Simulation summary

crystal, space group, system, theory, formation enthalpy [eV atom⁻¹], expt.
AuGe, Pmma, ISPIN = 1, r2SCAN, 0.06, -
Mg2Hf6CN7, Fm-3m, -, r2SCAN, -1.74, -
AlGe, Pbca, -, r2SCAN, 0.06, -
MgZnSi2P4, Pc, -, r2SCAN+rVV10, -0.44, -
Cu2BeO2, I4/mmm, -, r2SCAN, -1.36, -
Li2Be2AsP, P4/nmm, -, r2SCAN, -0.62, -
Li4In3AlGe4, P-43m, -, r2SCAN+rVV10, -0.33, -
Ta6Si2O9N2, P-3m1, -, r2SCAN, -2.32, -
cuprous ferrite, I-42d, -, r2SCAN+U, -1.14, "CuFeO2 (R-3m): formation enthalpy = -127.3 kcal/mol (single crystal, 298 K)"
Rb2NaIn3Te6, Ibam, -, r2SCAN+rVV10, -0.84, -
KGeSb, Pnma, -, r2SCAN+rVV10, -0.27, -
cesium monoxide, P4_2/mnm, -, r2SCAN, -1.04, "Cs2O (hexagonal, R-3m): formation enthalpy = -346 kJ/mol (298 K)"
TiWC2, P6_3/mmc, -, r2SCAN, -0.60, -
Ca3YCoHf5Ti5SnO28, P1, -, r2SCAN+rVV10, -3.40, -
SrCu3O4, Pm-3n, -, HSE06, -1.16, -
1T-HfSe2, P-3m1, -, r2SCAN+rVV10, -1.54, -
MnPtO4, P2_12_12, -, r2SCAN+U, -1.27, -
Te3S, P3_121, -, r2SCAN+rVV10, 0.02, -
Sc4TaV3Ir8Sb8, P-4, -, r2SCAN, -0.83, -
KMn7O12, Im-3, -, r2SCAN, -2.05, -
K2NiP2, Cmcm, -, r2SCAN+rVV10, -0.58, -
Cd3Ga2Si2P4S4, P-4, -, r2SCAN, -0.57, -
ZrTiInC, P63mc, -, PBEsol, -0.73, -
Re2RuOs, P-6m2, -, r2SCAN, -0.08, -
LiCo2VO6, Cmc21, -, r2SCAN+U, -1.68, -
RuRh3AgP12, R-3, -, r2SCAN+rVV10, -0.55, -
Zn2AuGaTe4, I-42m, -, r2SCAN, -0.42, -
Sr2PaP3, C2/m, -, r2SCAN+rVV10, -1.45, -
Cr6AlSi2B6, Cmmm, -, PBEsol, -0.50, -
K2CuVSe2S2, C2, -, r2SCAN, -1.12, -
C5H8ON2F4, C2/c, -, HSE06+D3, -0.24, -
Cs2ZnAlAs2Br, I-4m2, -, r2SCAN, -1.03, -